HSE06 (relaxed in HSE06) gives F interstitial in amorphous In-Ga-Zn-O (In:Ga:Zn = 1:1:2) (remark: a learned potential made the glass; not checked against measurements; a lower hop is often missed; one hop doesn't show how mobile it is) a standard deviation over sites of the lowest single-hop barrier (charge -1, F moves to another place) of 0.35 eV.
HSE06 (relaxed in HSE06) gives O_i defect in amorphous In-Zn oxide, cation ratio In:Zn = 2:1 (remark: a learned potential made the glass; not checked against measurements; it may sooner change its charge at most sites; a lower hop is often missed) a standard deviation over sites of the lowest single-hop barrier (charge -2, the spare oxide ion moves on) of 0.33 eV and a standard deviation over sites of the lowest single-hop barrier (charge 0, the O-O bond passes to another pair of O) of 0.30 eV.
HSE06 (relaxed in HSE06) gives V_O filled by two H in low-density amorphous InGaZnO₄ (mass density 4.75 g/cm³) (remark: a learned potential made the glass; not checked against measurements) a standard deviation over sites of the lowest single-hop barrier (charge 0, H moves among the metals) of 0.25 eV.
HISS gives missing oxygen atom in amorphous In-Ga-Zn oxide with In, Ga and Zn in the atomic ratio 3:1:2 (remark: a learned potential made the glass; not checked against measurements; only 10 of 28 sites gave a value; in r2SCAN it would probably ionise first at most sites; a larger cell would probably lower r2SCAN's barrier at most sites) a standard deviation over sites of the lowest single-hop barrier (charge 0, the vacancy moves) of 0.38 eV.
HISS predicts that Cl interstitial in amorphous In-Ga-Zn-O (In:Ga:Zn = 1:2:1) (remark: a learned potential made the glass; not checked against measurements; a lower hop is often missed; one hop doesn't show how mobile it is) has a standard deviation over sites of the lowest single-hop barrier (charge -1, Cl moves to another place) of 1.02 eV.
HISS predicts that V_O in amorphous In-Ti-O (In:Ti = 5:1 at. ratio) (remark: a learned potential made the glass; not checked against measurements) has a standard deviation over sites of the lowest single-hop barrier (charge +2, the vacancy moves) of 0.40 eV.
HISS predicts that F_i defect in amorphous Ga-Zn oxide, cation ratio Ga:Zn = 1:2 (remark: a learned potential made the glass; not checked against measurements; a lower hop is often missed; one hop doesn't show how mobile it is) has a standard deviation over sites of the lowest single-hop barrier (charge -1, F moves to another place) of 0.42 eV.
DD-PBE0 predicts that an O vacancy holding one H in amorphous In-Sc oxide (In:Sc = 5:1) (remark: a learned potential made the glass; not checked against measurements; in r2SCAN it would probably ionise first at some sites) has a standard deviation over sites of the lowest single-hop barrier (charge +1, from H on metal to a hydroxyl) of 0.30 eV.
DD-PBE0 predicts that a substitutional chlorine impurity (Cl_O) in amorphous In-Ga-Zn-O of composition In:Ga:Zn = 2:1:2 (remark: a learned potential made the glass; not checked against measurements; a lower hop is often missed; one hop doesn't show how mobile it is; the sites that gave a value needn't be typical) has a standard deviation over sites of the lowest single-hop barrier (charge +1, Cl moves to another place) of 0.55 eV.
DD-PBE0 gives hydrogen-occupied oxygen vacancy (one H) in a-In-Ga-Zn-O, metal atomic ratio In:Ga:Zn = 3:2:1 (remark: a learned potential made the glass; not checked against measurements; in r2SCAN it would probably ionise first at some sites) a standard deviation over sites of the lowest single-hop barrier (charge +1, from H on metal to a hydroxyl) of 0.32 eV.
HISS predicts that an O vacancy holding one H in amorphous Sn-Zn oxide (Sn:Zn = 1:1) (remark: a learned potential made the glass; not checked against measurements; only 4 of 12 sites gave a value) has a standard deviation over sites of the lowest single-hop barrier (charge +1, H moves among the metals) of 0.56 eV.
HSE06 hybrid DFT predicts that H interstitial in amorphous Al-Sn-Zn-O (Al:Sn:Zn = 1:2:4) (remark: a learned potential made the glass; not checked against measurements; in r2SCAN it would probably ionise first at some sites) has a standard deviation over sites of the lowest single-hop barrier (charge -1, H moves among the metals) of 0.42 eV.
HSE06 hybrid DFT gives interstitial H in amorphous In2O3 (remark: a learned potential made the glass; not checked against measurements; in r2SCAN it would probably ionise first at some sites; a larger cell would probably lower r2SCAN's barrier at some sites) a standard deviation over sites of the lowest single-hop barrier (charge -1, H moves among the metals) of 0.35 eV.
DD-PBE0 predicts that an O vacancy with one H inside, in amorphous InSiO (cation ratio In:Si = 14:1) (remark: a learned potential made the glass; not checked against measurements; in r2SCAN it would probably ionise first at some sites) has a standard deviation over sites of the lowest single-hop barrier (charge +1, from H on metal to a hydroxyl) of 0.23 eV and a standard deviation over sites of the lowest single-hop barrier (charge +1, H moves among the metals) of 0.28 eV.
HSE06 hybrid DFT gives an O vacancy in amorphous In-Si oxide (In:Si = 5:1) (remark: a learned potential made the glass; not checked against measurements) a standard deviation over sites of the lowest single-hop barrier (charge +2, the vacancy moves) of 0.43 eV.